BeNi in Pm-3m, -1.6% biaxial strain in the (001) plane by GGA-PBE => theoretical band gap 0.0 eV
monoclinic Pd₂Ag₇Cu₃Sn₄ in Pm, #6, -1.2% uniaxial strain along [001] by GGA-PBEsol => theoretical band gap 0.0 eV
SrCr2Mn2O8 in C2/m by PBE+U => largest local magnetic moment (spin contribution) 3.240 Bohr magnetons
Ag5CuIn2 in Pmm2, +5.4% shear strain between [100] and [001] by GGA-PBE => mean NN distance 2.858 Å, shortest Ag–neighbor distance in the first coordination shell 2.857 Å, longest center-to-vertex distance in the Ag coordination polyhedron 3.055 Å
rhombohedral GaBNSb in R3m, #160 by DFT-LDA (remark: doubtful) => average DOS within approximately ±0.2 eV of the Fermi level 0.129 states/eV per atom
hexagonal WVSe₄ in P6̄m2, #187, -1.5% uniaxial strain along [1-100] by vdW-DF-cx => magnetic moment per atom 0.1 μ_B/atom
orthorhombic indium oxyfluoride (InOF) in Fddd, #70, +0.75% biaxial strain in the (010) plane by HSE06@PBE => theoretical band gap 2.8 eV
orthorhombic ordered Ge₀.₅Si₀.₅O₂ in Cmmm, #65 by GGA-PBE => volume per atom 9 Å³/atom